DFT results

A two-dimensional (2D) nanosheet of ordered Hf0.5Zr0.5SeTe was studied in HSE06 (remark: doubtful: the step to a band edge, which was taken from another method's bands, may not hold here), where its calculated bandgap energy equals 0.00 eV.
Within r2SCAN+D3(BJ), Pd3P2S8 (space group P-3m1) is found to have an a-axis length of 6.866 Å, a lattice parameter c of 7.227 Å, a ρ of 3.589 g/cm³, a mean nearest-neighbour (NN) spacing of 2.100 Å and a mean spacing of neighbouring layers of 7.227 Å. Experiment gives it a = 6.836, c = 7.239 Å (trigonal, single crystal).
Within PBEsol, neutral antisite Cu on the Ru sublattice (Cu_{Ru}) in RuCuAl4 (space group P4/mmm) (24-atom supercell) is found to have an average outward relaxation of the first-neighbor shell around the defect of -0.006 Å and a maximum displacement of a host atom from its unrelaxed position of 0.032 Å.
Neutral H at an interstitial site (H_{i}) in cubic SrF2 (space group Fm-3m) (24-atom supercell) was studied in PBEsol, where its calculated largest gap near E_F equals 3.000 eV and its calculated energy separation between the highest filled and lowest empty states equals 3.000 eV.
Within PBE, a (010)-oriented film of YScInN3 (slab thickness of about 7 Å, indexed in the ordered cell, Y atoms nearest the surface replaced with Al) is found to have a VBM depth below vacuum of 4.68 eV.
A (110) film of Li2GaPTe (about 10 Å thick (on the ordered crystal's own axes)) was studied in revPBE (remark: doubtful), where its D(E) averaged from about 0.2 eV below to about 0.2 eV above E_F equals 0.268 states/eV per atom.
A two-dimensional (2D) nanosheet of CuI (space group P3m1) (4L) was studied in GLLB-SC, where its electron effective mass m* equals 0.29 m_e.
Within PET-OMat-S (machine-learned potential), ordered In0.25Al0.125Ga0.625As (space group Cm) is found to have an enthalpy of formation of -0.31 eV/atom.
Within r2SCAN, Fe2O3(0001) (space group R-3c) (thickness t = 8.8 Å) (remark: doubtful: it includes the strain energy of another functional's geometry) is found to have a surface energy γ of 0.47 J/m². Measurements on Fe2O3 (haematite, R-3c) find a mean surface energy of 1.357 J/m² (surface free energy in vacuo).
Sn2Si6C7Ge (space group P3m1) was studied in rSCAN, where its D(E) averaged from about 0.4 eV below to about 0.4 eV above E_F equals 0.102 states/eV per atom.
The (110) surface of α-CsCl (space group Pm-3m) (17.3 Å film) was studied in PET-OMAD-S (machine-learned potential), where its surface energy γ equals 0.16 J/m².
Within PBE+D3(BJ), SnO2 (space group P3_121) is found to have an enthalpy of formation of -1.20 eV/atom. In experiments on SnO2 (rutile, P42/mnm), the formation enthalpy is -138.8 kcal/mol, or -2.006 eV/atom.
Mg3ZnI8 (space group P-3m1) was studied in PET-MAD-S 1.6+D3(BJ) (machine-learned potential), where its bulk elastic modulus equals 18 GPa.
Within r2SCAN+rVV10, ordered Hf0.5Zr0.5Cl4 (space group P2) (remark: doubtful: it includes the strain energy of another functional's geometry) is found to have an enthalpy of mixing ΔH_mix from the P2/c end members HfCl4 and ZrCl4 of -0.195 meV/atom.
Within optB86b-vdW, Ta2N(110) (space group I4_1/amd) (thickness t = 4.6 Å) is found to have a D(E) averaged from about 0.2 eV below to about 0.2 eV above E_F of 0.828 states/eV per atom.
Within PET-MAD-S 1.6 (machine-learned potential), Ga6PNAs3Sb (space group Cm) is found to have a G_H of 41.84 GPa, a modulus of elasticity (Hill average) of 105.0 GPa, a highest phonon frequency at q = 0 for the cell used in the calculation of 505.9 cm^-1 and an enthalpy of mixing ΔH_mix from the Cm end members Ga6P2As3Sb and Ga6N2As3Sb of -4.648 meV/atom.